Simulation summary

Calculations on S at the Σ11 (113)[1-10] symmetric tilt grain boundary in fcc Rh (1.19 solute atoms/nm²) with RPBE (remark: the same calculation in r2SCAN missed its lab check) yield a minimum segregation energy over all sites, relative to the most stable bulk Rh site (negative if bound) of -0.64 eV.